We ran HSE on polar orthorhombic (Pca21) HfO2 with Zr on 75% of the cation sites (stress-free, one quasi-random Zr24Hf8O64 cell, single domain, axis 1 the long one and 3 along the polarization as counted from fluorite) (remark: not checked against measurements) and found that its piezoelectric constant d33 is -1.7 pm/V, its piezoelectric constant d31 is -4.1 pm/V, its piezoelectric constant d32 is -2.2 pm/V, its piezoelectric constant d15 is -3.7 pm/V, its piezoelectric constant d24 is 6.7 pm/V and its piezoelectric constant d33,f of a clamped film (along c) is -3.43 pm/V.
When wurtzite GaN with 12.5% Zn and 4.17% Mo on the cation sublattice (zero pressure, one Ga₄₀Zn₆Mo₂N₄₈ SQS, single-domain state) is calculated with r²SCAN (remark: the same calculation in r2SCAN+rVV10 missed its lab check), the piezoelectric constant d33 is 2.9 pm/V, the piezoelectric constant d31 is -1.4 pm/V, the piezoelectric constant d15 is -2.5 pm/V and the piezoelectric constant d33,f of a clamped film (along c) is 2.11 pm/V.
We ran DFT-LDA on wurtzite AlN with Mg and Hf substituting for 12.5% and 12.5% of all cations, respectively, and confined to every second (0001) plane (Al₃₆Mg₆Hf₆N₄₈ periodic cell, no epitaxial constraint, relaxed lattice, free of domain walls) (remark: the same calculation in r2SCAN+rVV10 missed its lab check) and found that its piezoelectric constant d33 is 10.8 pm/V, its piezoelectric constant d31 is -4.3 pm/V, its piezoelectric constant d15 is -4.1 pm/V and its piezoelectric constant d33,f of a clamped film (along c) is 6.95 pm/V.
We ran r²SCAN+rVV10 on Pca21-phase ZrO₂ doped with 6.25% Ga and 6.25% Sc (cation-site basis) and containing 3.12% compensating O vacancies (O-site basis) (stress-free, one Zr₂₈Ga₂Sc₂O₆₂ SQS, monodomain, 1 = long axis, 3 = polarization direction with fluorite as the nonpolar reference) (remark: not checked against measurements; the polar phase is strongly distorted; uncertain, as one strain is very soft; functionals disagree widely) and found that its piezoelectric constant d33 is -3.7 pm/V.
When wurtzite GaN with 33.3% Mg and 16.7% Nb on the cation sublattice (zero pressure, one Ga₂₄Mg₁₆Nb₈N₄₈ SQS, single-domain state) is calculated with DFT-LDA (remark: the same calculation in r2SCAN+rVV10 missed its lab check), the piezoelectric constant d33 is 17.0 pm/V, the piezoelectric constant d31 is -5.9 pm/V, the piezoelectric constant d15 is -3.3 pm/V and the piezoelectric constant d33,f of a clamped film (along c) is 10.59 pm/V.
When wurtzite GaN in which Zn replaces 8.33% of the cations and O replaces 8.33% of the anions (zero pressure, one Ga₄₄Zn₄N₄₄O₄ SQS, single-domain state) is calculated with DFT-LDA (remark: the same calculation in r2SCAN+rVV10 missed its lab check), the piezoelectric constant d33 is 3.0 pm/V, the piezoelectric constant d31 is -1.6 pm/V, the piezoelectric constant d15 is -3.6 pm/V and the piezoelectric constant d33,f of a clamped film (along c) is 2.15 pm/V.
When polar orthorhombic (Pca21) Hf₀.₅Zr₀.₅O₂ with Ni on 6.25% of the cation sites and compensating vacancies on 3.12% of the O sites (stress-free, one Hf₁₅Zr₁₅Ni₂O₆₂ SQS, monodomain, 1 = long axis, 3 = polarization direction with fluorite as the nonpolar reference) is calculated with GGA-PBEsol (remark: not checked against measurements), the piezoelectric constant d33 is -1.1 pm/V, the piezoelectric constant d31 is -1.0 pm/V, the piezoelectric constant d32 is -2.4 pm/V, the piezoelectric constant d15 is -0.8 pm/V, the piezoelectric constant d24 is 9.7 pm/V and the piezoelectric constant d33,f of a clamped film (along c) is -2.29 pm/V.
When wurtzite Al₀.₆₇Sc₀.₃₃N with 2.08% of the anions replaced by P (zero pressure, one Al₃₂Sc₁₆PN₄₇ SQS, single-domain state) is calculated with HSE (remark: the same calculation in r2SCAN+rVV10 missed its lab check), the piezoelectric constant d33 is 20.3 pm/V, the piezoelectric constant d31 is -7.2 pm/V, the piezoelectric constant d15 is -2.2 pm/V and the piezoelectric constant d33,f of a clamped film (along c) is 11.59 pm/V.